{"compound": "hydrogen-terminated Si(001)-2×1 surface, in-plane strain −3.0% (positive = tensile)", "system": "reaction Ge2H6(g) + H* → GeH3* + GeH4(g) (exchange with a surface group; the two bonds swap partners) at a surface Si atom, 2.22 nm² surface cell", "method": "transition-state theory on rev-vdW-DF2//r2SCAN+rVV10", "remark": "not checked against measurements; a lower path may exist", "log10 of the number of barrier crossings per second per free site from the gas at 1 Torr, 400 °C": -14.8, "log10 of the number of barrier crossings per second per free site from the gas at 1 Torr, 600 °C": -10.7, "log10 of the number of barrier crossings per second per free site from the gas at 1 Torr, 800 °C": -8.0, "log10 of the number of barrier crossings per second per free site from the gas at 1 Torr, 1000 °C": -6.2, "log10(k/s⁻¹) from the adsorbed state at 400 °C": -5.6, "log10(k/s⁻¹) from the adsorbed state at 600 °C": -1.2}
{"compound": "α-cristobalite SiO2(101) with 4.9 single silanols per nm²", "system": "etch step (*O)2SiF2 + HF(g) → (*O)SiF3 + *OH (HF breaking the Si-O back bond; once the site has reacted with 1 HF), 1.63 nm² cell", "method": "transition-state theory on RPBE//r2SCAN+rVV10", "remark": "r2SCAN+rVV10 missed its lab check on barriers; a higher saddle may lie on the way", "common logarithm of the reaction frequency per free site in s⁻¹ at 25 °C, gas supplied at 1 Torr": -18.8, "common logarithm of the reaction frequency per free site in s⁻¹ at 250 °C, gas supplied at 1 Torr": -10.0, "common logarithm of the reaction frequency per free site in s⁻¹ at 600 °C, gas supplied at 1 Torr": -5.3, "log10(k/s⁻¹) from the adsorbed state at 25 °C": -13.7, "log10(k/s⁻¹) from the adsorbed state at 250 °C": -2.7, "log10(k/s⁻¹) from the adsorbed state at 600 °C": 3.1}
{"compound": "(0001) surface of β-Si₃N₄ with 6.0 NH₂ nm⁻² and 6.0 NH nm⁻²", "system": "etch step (*N)2SiF2 + H2(g) → (*N)SiHF2 + *NH (H2 breaking the Si-N back bond; once the site has reacted with 1 HF; the site also has a dative bond to *NH2), 1.50 nm² surface cell", "method": "transition-state theory on r2SCAN+rVV10", "remark": "this method missed its lab check on barriers", "common logarithm of the reaction frequency per free site in s⁻¹ at 25 °C, gas supplied at 1 Torr": -25.2, "common logarithm of the reaction frequency per free site in s⁻¹ at 250 °C, gas supplied at 1 Torr": -12.9, "common logarithm of the reaction frequency per free site in s⁻¹ at 600 °C, gas supplied at 1 Torr": -6.4}
{"compound": "otherwise H-covered Si(110)", "system": "reaction PH3(g) → PH2* + H* (dissociative adsorption; PH2 goes to the Si atom and H to the Ge atom) at two bonded surface atoms (bare Si and bare Ge), 1.25 nm² cell", "method": "transition-state theory on HSE06-D3(BJ)//r2SCAN+rVV10", "remark": "r2SCAN+rVV10 missed its lab check on barriers", "log10 of the number of barrier crossings per second per free site from the gas at 1 Torr, 600 °C": 4.3, "log10 of the number of barrier crossings per second per free site from the gas at 1 Torr, 800 °C": 3.9, "log10 of the number of barrier crossings per second per free site from the gas at 1 Torr, 1000 °C": 3.7, "log10(k/s⁻¹) from the adsorbed state at 400 °C": 7.2, "log10(k/s⁻¹) from the adsorbed state at 600 °C": 8.4, "log10(k/s⁻¹) from the adsorbed state at 800 °C": 9.2}
{"compound": "H-covered diamond(001)-2×1", "system": "reaction CH3(g) + H* → CH4(g) (abstraction by a radical) at a surface C atom, 1.01 nm² surface cell", "method": "transition-state theory on HSE06-D3(BJ)//r2SCAN+rVV10", "remark": "r2SCAN+rVV10 missed its lab check on barriers", "log10 of the number of barrier crossings per second per free site from the gas at 1 Torr, 700 °C": 2.1, "log10 of the number of barrier crossings per second per free site from the gas at 1 Torr, 900 °C": 2.4, "log10 of the number of barrier crossings per second per free site from the gas at 1 Torr, 1100 °C": 2.7}
{"compound": "(111) surface of germanium with every outermost atom terminated by a single chlorine atom", "system": "etch step (*Ge)3GeCl + HF(g) → (*Ge)2GeClF + *GeH (HF breaking the Ge-Ge back bond), 1.25 nm² surface cell", "method": "transition-state theory on RPBE//r2SCAN+rVV10", "remark": "r2SCAN+rVV10 missed its lab check on barriers", "decadic logarithm of the barrier-crossing frequency per vacant site in s⁻¹ from the gas at 1 Torr and 25 °C": -43.6, "decadic logarithm of the barrier-crossing frequency per vacant site in s⁻¹ from the gas at 1 Torr and 250 °C": -23.8, "decadic logarithm of the barrier-crossing frequency per vacant site in s⁻¹ from the gas at 1 Torr and 600 °C": -13.2}
{"compound": "clean (110) surface of GaAs", "system": "reaction PH3(g) → PH2* + H* (dissociative adsorption; PH2 goes to the Ga atom and H to the As atom) at two bonded surface atoms (bare Ga and bare As), 1.35 nm² surface cell", "method": "transition-state theory on HSE06-D3(BJ)//r2SCAN+rVV10", "remark": "r2SCAN+rVV10 missed its lab check on barriers", "log10 of the number of barrier crossings per second per free site from the gas at 1 Torr, 400 °C": -1.2, "log10 of the number of barrier crossings per second per free site from the gas at 1 Torr, 550 °C": -0.5, "log10 of the number of barrier crossings per second per free site from the gas at 1 Torr, 700 °C": 0.1, "log10(k/s⁻¹) from the adsorbed state at 400 °C": 2.3, "log10(k/s⁻¹) from the adsorbed state at 550 °C": 4.2, "log10(k/s⁻¹) from the adsorbed state at 700 °C": 5.5}
{"compound": "clean Si(001)-2×1 with one C atom just underneath the site", "system": "reaction PH3(g) → PH2* + H* (dissociative adsorption) at the two atoms of one dimer (bare Si and bare Si), 2.36 nm² surface cell", "method": "transition-state theory on rev-vdW-DF2//r2SCAN+rVV10", "remark": "r2SCAN+rVV10 missed its lab check on barriers", "log10 of the number of barrier crossings per second per free site from the gas at 1 Torr, 400 °C": 4.8, "log10 of the number of barrier crossings per second per free site from the gas at 1 Torr, 600 °C": 4.3, "log10 of the number of barrier crossings per second per free site from the gas at 1 Torr, 800 °C": 4.0, "log10 of the number of barrier crossings per second per free site from the gas at 1 Torr, 1000 °C": 3.8}
{"compound": "(0001) LaF₃ surface", "system": "ligand transfer F* + SiHCl(CH3)2 → Cl* + SiHF(CH3)2, which hands Cl to a top La atom (originally bonded to 9 F), 1.33 nm² surface cell", "method": "transition-state theory on HSE06-D3(BJ)//r2SCAN+rVV10", "remark": "r2SCAN+rVV10 missed its lab check on barriers", "common logarithm of the reaction frequency per free site in s⁻¹ at 150 °C, gas supplied at 1 Torr": 0.1, "common logarithm of the reaction frequency per free site in s⁻¹ at 250 °C, gas supplied at 1 Torr": 0.1, "common logarithm of the reaction frequency per free site in s⁻¹ at 350 °C, gas supplied at 1 Torr": 0.1, "log10(k/s⁻¹) from the adsorbed state at 150 °C": 5.1, "log10(k/s⁻¹) from the adsorbed state at 250 °C": 6.4, "log10(k/s⁻¹) from the adsorbed state at 350 °C": 7.2}